Q: What does harmonic transition-state theory on RPBE//rev-vdW-DF2 give for the reaction HCHO* → HCO* + H* on Ru(0001) precovered with 2.0 CH2CHCHCH2 per nm² (1.02 nm² cell) (remark: an adsorbed state may be short-lived)?
A: The log10 of the reverse rate coefficient in s⁻¹ per surface site at 300 °C, for unit coverages of the reacting species is 7.4.

Q: What does rev-vdW-DF2 give for the reaction Mo(N(CH3)2)2* → Mo(CH3NCH2)(N(CH3)2)* + H* on Si-terminated Mo5Si3(110) (remark: this method puts whole depositions too far uphill)?
A: The energy change of the surface reaction, each species adsorbed on its own is -0.50 eV.